Calculated properties

the (001) Zr2Ag surface (space group I4/mmm) (11.9 Å film) was studied in PBE, where its electronic DOS in a window of about ±0.2 eV centered on the Fermi energy equals 1.294 states/eV per atom.
Within r2SCAN, the (100) D0a Cu3Al surface (4.2 Å film) is found to have an electronic DOS in a window of about ±0.2 eV centered on the Fermi energy of 0.400 states/eV per atom.
Within LDA, the (001) ordered Hf0.6Zr0.4 surface (space group C2/m) (21.7 Å film) is found to have an electronic DOS in a window of about ±0.2 eV centered on the Fermi energy of 1.180 states/eV per atom.
Within LDA, the (010) HfTa3 surface (space group Cmmm) (7.1 Å film) is found to have an electronic DOS in a window of about ±0.2 eV centered on the Fermi energy of 1.570 states/eV per atom.